Calculated properties

Crystal  Functional  Remark  per-path rate constant for hopping in the lowest-barrier direction at 25 °C [s⁻¹]  per-path rate constant for hopping in the lowest-barrier direction at 100 °C [s⁻¹]  per-path rate constant for hopping in the lowest-barrier direction at 250 °C [s⁻¹]  per-path rate constant for hopping in the lowest-barrier direction at 400 °C [s⁻¹]
a single Ru adatom on Cu(100) with Ti in a quarter of its top layer  transition-state theory on RPBE with PBEsol's prefactor  not checked against measurements; the adatom is metastable, as it's lower once it enters or rearranges the surface; the added element's arrangement is assumed  2e-06  0.011  210  49000